First-principles data

1. Hf3Sr2O8 (space group C2/m), nitrogen replacing oxygen, site 4i at 0.1 0 0.41: r2SCAN with HSE06 band edges emission linewidth at room temperature for electron capture by the 0 charge state 0.70 eV
2. Au2ZnF8 (space group P21/c), sulfur replacing fluorine, site 4e at 0.44 0.7 0.28: r2SCAN with HSE06 band edges zero-phonon line for hole capture in charge state -1 3.27 eV, lattice relaxation energy for hole capture by the -1 charge state 0.92 eV, ⟨ħω⟩ (h⁺ capture, initial q = -1) 27 meV, Huang–Rhys factor (lower bound) for hole capture in the -1 charge state 33.5, ΔEb (classical, nonradiative hole capture, q = -1) 1.51 eV, luminescence band maximum for radiative capture of a hole by the defect with charge -1 2.35 eV